compound	space group	theory	remark	b [Å]
ordered Mg0.75Zn0.25Te0.5Se0.5	No. 65	r2SCAN	doubtful	11.58